DFT results

tetragonal sodium indate in I-42d, No. 122 was studied in r²SCAN+D3(BJ) (remark: doubtful: it relaxed to a cell whose proportions differ from the given one's by over 8%), where its volume equals 14.8 Å³/atom. Within r²SCAN+D3(BJ), cubic silicon tetrafluoride in I-43m, No. 217 (remark: without LO-TO splitting) is found to have a highest zone-center phonon of 972 cm-1. monoclinic Br5Ca2CdI in Cm, No. 8 (+1.2% uniaxial strain along [010]) was studied in PET-OMAD-S+D3(BJ) (machine-learned potential), where its lowest optical phonon at the zone centre (negative if imaginary) equals 30.30 cm⁻¹. rhombohedral InN2Sc in R-3m, No. 166 was studied in PET-OMAD-S (machine-learned potential), where its bulk modulus equals 184 GPa. trigonal Al6AsP2Sb3 in P3m1, No. 156 was studied in r²SCAN+D3(BJ) (remark: without LO-TO splitting), where its highest zone-center phonon equals 445 cm-1. Within vdW-DF, YAu5 in P4/mmm is found to have a volume of 20.7 Å³/atom. Within LDA, ZrTiSb2 in R-3m is found to have a volume of 21.9 Å³/atom. CoMoCu in P4/nmm was studied in PET-OMat-S (machine-learned potential), where its volume equals 12.9 Å³/atom.